compound; space group; case; functional; formation energy from the elements [eV/atom]
ZnAlAsS; R3m; -; r2SCAN; -0.61
Rb₂Cu₉CdV₆O₂₆; Pm; -; r2SCAN+U; -1.70
Zn₃BeO₄; I4̄2m; -; HSE06; -1.82
La3SiN; Pnma; -; r2SCAN; -0.96
ZnAlPS; P3m1; -; r2SCAN; -0.85
Ag₃SbO₄; P4₁; -; r2SCAN; -0.77
Mn₂Pd₅Au₅; C2/m; -; r2SCAN; -0.29
Ga₂(C₈H₂₂N₂)(PO₄)₂F₂; P1̄; nonmagnetic calculation; r2SCAN+D4; -0.91
stannite Cu₂ZnGeSe₄; I4̄2m; -; r2SCAN; -0.43
Fe₄Zn₉; I4̄3m; -; r2SCAN; -0.03
InNbO₄; C2/m; -; r2SCAN; -2.46
LiPtGe; P6₃/mmc; -; r2SCAN+rVV10; -0.62
Fe2NiB; I-4; -; r2SCAN; -0.16
CaHfBr₆; P3̄1m; -; r2SCAN; -1.84
half-Heusler ThPtSn; -; -; r2SCAN+rVV10; -1.16
In₃AlP₄; P4̄3m; -; r2SCAN+rVV10; -0.44
ScCuIn; P6₃/mmc; -; r2SCAN; -0.39
Cu₃Mg₂O₅; Cmmm; -; r2SCAN+U; -1.42
Sr4Se3S; Pm-3m; -; r2SCAN+rVV10; -2.40
Pr₄Ge₂I₃; P3̄m1; -; rev-vdW-DF2; -1.18
Ca₄Ta₂O₉; P2₁/c; -; HSE06; -3.15
LiCdBO₃; P1̄; -; r2SCANh; -2.16
Ag₃SbSe₂S₂; C2; -; HSE06; -0.20
HfCu₂Al₅; I4/mmm; -; r2SCAN; -0.32
Ti2S; Pnnm; -; PBEsol; -1.23
Sc₂GeAs; Cmcm; -; r2SCAN; -1.23
PtSnSe; P2₁3; -; r2SCAN; -0.63
CaTh3P4; Cmmm; -; r2SCAN+rVV10; -1.69
Ta₅B₆; Cmmm; -; r2SCAN; -0.85
Ba2Si3; Cmcm; -; r2SCAN; -0.47
titanite-type CaGe2O5; C2/c; -; r2SCANh; -2.29
Ca₃AgAl₃Ge₂; P6̄2m; -; r2SCAN; -0.55